First-principles data

PET-OMat-S (machine-learned potential) gives Ni3Co3FePt (P4mm, #99) (-1% biaxial strain in the (001) plane) a strain-induced change in total energy of 1.868 meV atom⁻¹ and a mean in-plane stress σ_∥ (positive = tensile) of -2.636 GPa.